First-principles data

r²SCAN with HSE06 band edges gives Li on Ca's site in CaY2S4 in Pnma (remark: further charges may be stable) a transition level above valence band (+3/+1) of 0.27 eV, a transition level below conduction band (+3/+1) of 2.19 eV, a transition level above valence band (+1/-1) of 0.30 eV and a transition level below conduction band (+1/-1) of 2.17 eV.